Calculated properties

crystal, space group, system, functional, remark, result, observed
rhombohedral B2AsSb, R3m, -, GGA-PBEsol, -, formation enthalpy 0.24 eV atom⁻¹, -
HfSiO4, F-43m, -, GW (G0W0@LDA), -, computed bandgap 7.36 eV, HfSiO4 (amorphous): band gap = 6.0 eV
hexagonal MoZrS4, P-6m2, -1.6% uniaxial strain along [0001], PW91, doubtful, density of states N(E) averaged over approximately EF ± 0.2 eV 0.182 states/eV per atom, -
rhombohedral ordered AlP0.4As0.6, R3m, -, GGA-PBEsol, -, conduction-band effective mass 0.31 m_0, -